Calculations on MgIn$_8$ (space group I4/mmm) with PBEsol (remark: doubtful) yield a D(E) averaged from about 0.2 eV below to about 0.2 eV above E$_F$ of 0.397 states/eV per atom.
Calculations on UCoP$_2$ (space group P4/nmm) with r2SCAN yield a D(E) averaged from about 0.2 eV below to about 0.2 eV above E$_F$ of 0.652 states/eV per atom, a spin polarization near the Fermi level of 65.27 % and a largest local spin magnetic moment μ$_{spin}$ of 1.653 μ_B.